[HSE06] cubic Ba₂WInO₆ in Fm3̄m, #225, point defect La_Ba, substituted fraction x = 1/8 (remark: doubtful: it includes the strain energy of another functional's geometry): substitution energy E_sub = 0.6 eV
[PBEsol] TaCo4Ag in F-43m, Cu substituting for Ag, 1 in 4: substitution energy E_sub = -0.4 eV
[TM] CsB3H3 in Fm-3m, Al substituting for B, 1 in 24 (remark: doubtful: it includes the strain energy of another functional's geometry): substitution energy E_sub = 2.1 eV
[r2SCAN+SOC] tetragonal Y₂Pd₄ZnSi₃ in P4̄m2, #115, point defect Cd_Zn, substituted fraction x = 1/4 (remark: doubtful: it includes the strain energy of another functional's geometry): substitution energy E_sub = 0.8 eV
[SCAN+rVV10] SiGe in Pmm2, Co substituting for Si (site 3 of 5), 1 in 16 (remark: doubtful: it includes the strain energy of another functional's geometry): substitution energy E_sub = 1.7 eV
[LDA] tetragonal Co₂AlGe in P4/mmm, #123, point defect Si_Ge, substituted fraction x = 1/8 (remark: doubtful: it includes the strain energy of another functional's geometry): substitution energy E_sub = -0.9 eV
[rev-vdW-DF2] MgCd2Hg4Te7 in P1, Al substituting for Hg (site 2 of 4), 1 in 8 (remark: doubtful: it includes the strain energy of another functional's geometry): substitution energy E_sub = -0.4 eV
[PET-OMAD-S (machine-learned potential)] Ag₂TcBr₆, point defect Zn_Ag in a sheet, substituted fraction x = 1/8: substitution energy E_sub = -1.4 eV
[r2SCAN+SOC] tetragonal Sr₂CaAu₂ in P4/mbm, #127, point defect Sc_Ca, substituted fraction x = 1/6 (remark: doubtful: it includes the strain energy of another functional's geometry): substitution energy E_sub = 0.6 eV
[MS0] monoclinic HfO2 in P21/c, Ce substituting for Hf, 1 in 8 (remark: doubtful: it includes the strain energy of another functional's geometry): substitution energy E_sub = 1.1 eV
[HSE06] tetragonal nickel germanide in P4/nmm, #129, point defect Fe_Ni, substituted fraction x = 1/16: substitution energy E_sub = 1.7 eV
[r2SCAN] monoclinic Hf₃SnO₈ in P2, #3, point defect Bi_Hf (site 1 of 3), substituted fraction x = 1/6 (remark: doubtful): substitution energy E_sub = 8.8 eV
[MACE-MPA-0 (machine-learned potential)] orthorhombic Ca₂Ir₃RhP₄ in C222, #21, point defect As_P (site 1 of 3), substituted fraction x = 1/12: substitution energy E_sub = 0.8 eV
[r2SCAN] rhombohedral Sr₃Lu₄O₉ in R3, #146, point defect Er_Lu (site 1 of 4), substituted fraction x = 1/8 (remark: doubtful: it includes the strain energy of another functional's geometry): substitution energy E_sub = -0.6 eV
[PET-OMAD-S (machine-learned potential)] hexagonal Ta₃ZnC₂ in P6₃/mmc, #194, point defect Ti_Ta (6-fold site), substituted fraction x = 1/24: substitution energy E_sub = -0.9 eV
[HSE06] trigonal Y₃Zr₂N₄ in P3̄m1, #164, point defect Sn_Zr, substituted fraction x = 1/8: substitution energy E_sub = 6.4 eV